DFT results

hydroxylated α-Al2O3(0001) termination with 15.3 μ-OH/nm², Al atom (bonded to 3 O, and to O of the surface) of intact adsorbed Al(OiPr)3, surface concentration Γ = 0.73 nm⁻²
functional: PBEsol ΔSCF on r2SCAN+rVV10 geometries
remark: its lab check passed, but had no case like this
core-level Al 2p3/2 binding-energy shift (relative to the substrate's own line): 0.81 eV